According to r2SCAN, monoclinic Ti2Ta2Nb2C3 (C2/m, No. 12) has a density of states within about 0.2 eV of the Fermi energy of 0.486 states/eV per atom.
At the LDA level, monoclinic La4SnAsTe2 (P2/m, No. 10) (same cell size and shape as La4GeAsTe2) shows a density of states within about 0.2 eV of the Fermi energy of 0.340 states/eV per atom.
At the AM05 level, rhombohedral AuSbSn (R-3m, No. 166) shows a density of states within about 0.2 eV of the Fermi energy of 0.392 states/eV per atom.
At the r2SCAN level, tetragonal Hf2Ti2BiSb (I4mm, No. 107) shows a density of states within about 0.2 eV of the Fermi energy of 0.587 states/eV per atom.